Simulation summary

At the HSE06 level, Er on Ge's site in GeSi3 (space group P-4m2) (an ordered alloy) (remark: this charge state isn't settled) shows a distance from the Er atom to its nearest neighbour, Si (charge +1) of 2.69 Å, a displacement of the Er atom from the lattice site (charge +1) of 0.93 Å, a distance from the Er atom to its nearest neighbour, Si (charge 0) of 2.73 Å, a displacement of the Er atom from the lattice site (charge 0) of 0.84 Å, a distance from the Er atom to its nearest neighbour, Si (charge -1) of 2.76 Å and a displacement of the Er atom from the lattice site (charge -1) of 0.93 Å.